HSE06 predicts that Sr(Ca) in Ca₂NI (space group P6₃/mmc) (1 in 16) has a calculated maximum gap around the Fermi energy of 3.380 eV and a calculated E_LUMO − E_HOMO of 3.380 eV. r²SCAN+SOC predicts that the (1 0 0) surface of AuSnBi₂ (space group Pmmn) (7.8 Å film) (remark: doubtful) has a D(E) averaged from about 0.2 eV below to about 0.2 eV above E_F of 0.569 states/eV per atom. HISS predicts that the (1 0 0) surface of Ti₅PtZn₂ (space group I4/mmm) (7.6 Å film) has an E_vac − E_F of 4.0 eV. HSE06 predicts that the (112̄0) surface of TiCoAl₂ (space group R3̄m) (4.1 Å film) has a calculated energy gap of 0.0 eV. HSE06 predicts that a film with its surfaces parallel to the (110) planes of Mg₂Sc₃Ni₂ (about 11 Å thick (on the ordered crystal's own axes), with In for the outermost Mg) has a calculated energy gap of 0.0 eV. revTPSS gives the (112̄0) surface of HgIn₄P₄S (space group R3m) (8.3 Å film) an electron affinity χ of 3.9 eV. r²SCAN+rVV10 gives Cu(Ni) in MnNiZn₆ (space group P4/mmm) (1 in 4) (remark: doubtful) a net spin magnetisation per cell of 13.51 μB. PBEsol gives the (1 1 0) surface of MgLaAgIn (space group F4̄3m) (10.3 Å film) an E_vac − E_F of 3.6 eV. BEEF-vdW predicts that the (1 0 0) surface of ZrPd₂Cu (space group I4/mmm) (5.9 Å film) (remark: doubtful: it includes the strain energy of another functional's geometry) has a γ_surf of 1.8 J m-2. PBEsol predicts that Ti(Hf) (site 2 of 3) in Hf₃Ta₂NbC₆ (space group P3m1) (1 in 9) has a ΔE_sub of 0.3 eV. PBEsol gives the (0001) surface of Cu₂Sn₃ (space group R3̄c) (10.5 Å film) a γ_surf of 1.0 J m-2. HSE06+D3(BJ) gives a two-dimensional (2D) nanosheet of Hf₂TaSe₆ (space group R3̄) (1 layer) (remark: doubtful: it includes the strain energy of another functional's geometry) a heat of formation of -1.1 eV atom⁻¹.